DFT results

According to HSE, O vacancy in the vicinity of the a-Al2O3/a-ZrO2 interface (mixed Al/Zr coordination (3 Al, 1 Zr), 2.0 Å inside a-Al2O3 from interface 2) (remark: one site in one model; a metastable level; includes a wider rearrangement of the stack; not converged with the cell's size; this method missed its lab check) has a transition level above valence band of amorphous ZrO2 (+1/0) of 3.38 eV, a transition level below conduction band of amorphous ZrO2 (+1/0) of 1.68 eV, a transition level above valence band of amorphous Al2O3 (+1/0) of 3.05 eV and a transition level below conduction band of amorphous Al2O3 (+1/0) of 2.38 eV.